Computed values

formula  symmetry  case  functional  electron affinity [eV]
BiSr2I  -  thin (11-20)-oriented layer, ~10 Å thick, indexed on the ordered crystal's axes  TM  2.76
B2CS  I-42d  (110) surface, 8.8 Å film  DFT (r2SCAN)  4.12
ordered Sr0.8Ca0.2O(1 1 0) surface  I4/m, no. 87  22.6-Å-thick slab  r²SCAN-L  0.94
ZrSnO3  R-3, no. 148  free-standing 2D crystal, number of layers: 1  r²SCAN+rVV10  2.42